First-principles data

Q: What does r²SCAN give for PbCd4Se5 (C2/m, No. 12)?
A: The density ρ is 7.236 g/cm³, the average nearest-neighbor distance ⟨d_NN⟩ is 2.833 Å, the a-axis lattice constant is 13.55 Å, the unit cell dimension b is 4.093 Å, the c is 10.02 Å and the angle between the a and c axes of the conventional cell is 119.7 °.

Task: estimate the GGA-PBE result for YAlO3 (R-3c).
Answer: density ρ 5.236 g/cm³, average nearest-neighbor distance ⟨d_NN⟩ 1.978 Å, a-axis lattice constant 5.311 Å, c 12.77 Å and mean Al-site bond distance (CN = 6) 1.911 Å
Experiment gives YAlO3 (orthorhombic, Pnma) a density of 5.35 g/cm³ (single crystal, undoped).

Q: What does r²SCAN give for SrSc2TiO6 (R32)?
A: The density ρ is 4.208 g/cm³, the average nearest-neighbor distance ⟨d_NN⟩ is 1.968 Å, the a-axis lattice constant is 5.568 Å, the c is 14.17 Å and the mean Sc-site bond distance (CN = 6) is 2.123 Å.

Q: What does GGA-PBEsol give for Sc2GaN3 (P-6m2, No. 187)?
A: The density ρ is 4.484 g/cm³, the average nearest-neighbor distance ⟨d_NN⟩ is 2.079 Å, the a-axis lattice constant is 3.600 Å, the c is 13.31 Å and the mean Sc-site bond distance (CN = 4) is 2.109 Å.

Q: What does r²SCAN give for HfGeSiO6 (P2, No. 3)?
A: The density ρ is 3.864 g/cm³, the average nearest-neighbor distance ⟨d_NN⟩ is 1.689 Å, the a-axis lattice constant is 5.313 Å, the unit cell dimension b is 6.090 Å, the c is 5.606 Å and the angle between the a and c axes of the conventional cell is 117.3 °.

Q: What does r²SCAN give for SnSi3O8 (P-4m2, No. 115)?
A: The density ρ is 2.369 g/cm³, the average nearest-neighbor distance ⟨d_NN⟩ is 1.629 Å, the a-axis lattice constant is 5.410 Å, the c is 7.925 Å and the mean Sn-site bond distance (CN = 4) is 1.890 Å.

Q: What does GGA-PBE give for ZrGe4SiN8 (C2/m)?
A: The density ρ is 5.810 g/cm³, the average nearest-neighbor distance ⟨d_NN⟩ is 1.936 Å, the a-axis lattice constant is 10.33 Å, the unit cell dimension b is 5.917 Å, the c is 5.974 Å and the angle between the a and c axes of the conventional cell is 125.2 °.

Q: What does r²SCAN give for Ge2ScSbTe5 (Cm, No. 8)?
A: The density ρ is 5.678 g/cm³, the average nearest-neighbor distance ⟨d_NN⟩ is 2.798 Å, the a-axis lattice constant is 13.43 Å, the unit cell dimension b is 5.999 Å, the c is 9.481 Å and the angle between the a and c axes of the conventional cell is 133.3 °.

Q: What does GGA-PBEsol give for Ti4Hf2C5 (R-3m, No. 166)?
A: The density ρ is 7.484 g/cm³, the average nearest-neighbor distance ⟨d_NN⟩ is 2.111 Å, the a-axis lattice constant is 3.420 Å, the c is 39.99 Å and the mean Ti-site bond distance (CN = 4) is 2.060 Å.

Q: What does DFT-LDA give for NaAg2AsS4 (I-42m, No. 121)?
A: The density ρ is 4.154 g/cm³, the average nearest-neighbor distance ⟨d_NN⟩ is 2.330 Å, the a-axis lattice constant is 6.029 Å, the c is 9.718 Å and the mean As-site bond distance (CN = 4) is 2.192 Å.

Task: estimate the GGA-PBEsol result for Ni3Pt (R-3m, No. 166).
Answer: density ρ 12.96 g/cm³, average nearest-neighbor distance ⟨d_NN⟩ 2.472 Å, a-axis lattice constant 2.599 Å, c 24.39 Å and mean Pt-site bond distance (CN = 12) 2.612 Å

Q: What does GGA-PBE give for Li2PTaO6 (R3, No. 146)?
A: The density ρ is 5.354 g/cm³, the average nearest-neighbor distance ⟨d_NN⟩ is 1.823 Å, the a-axis lattice constant is 4.967 Å, the c is 14.01 Å and the mean P-site bond distance (CN = 6) is 1.744 Å.

Task: estimate the GGA-PBEsol result for PdCoTe2Se2 (P2/m, No. 10).
Answer: density ρ 7.776 g/cm³, average nearest-neighbor distance ⟨d_NN⟩ 2.440 Å, a-axis lattice constant 5.165 Å, unit cell dimension b 3.571 Å, c 6.696 Å and angle between the a and c axes of the conventional cell 90.03 °

Q: What does GGA-PBEsol give for AgCuSn2 (Pnnm, No. 58)?
A: The density ρ is 8.297 g/cm³, the average nearest-neighbor distance ⟨d_NN⟩ is 2.675 Å, the a-axis lattice constant is 5.251 Å, the unit cell dimension b is 7.254 Å, the c is 4.296 Å and the mean Ag-site bond distance (CN = 8) is 2.753 Å.

Task: estimate the r²SCAN result for spinel Ni2GeO4 (+0.75% isotropic strain within the (001) plane).
Answer: density ρ 6.015 g/cm³, average nearest-neighbor distance ⟨d_NN⟩ 1.863 Å, minimum first-shell distance around Ge 1.790 Å, first-shell Ge bond distance (max.) 1.790 Å and out-of-plane strain normal to (001) -0.731 %

Q: What does GGA-PBE give for Ga2ScB3N6 (P3m1, No. 156)?
A: The density ρ is 4.532 g/cm³, the average nearest-neighbor distance ⟨d_NN⟩ is 1.704 Å, the a-axis lattice constant is 2.931 Å, the c is 14.81 Å and the mean Sc-site bond distance (CN = 4) is 1.997 Å.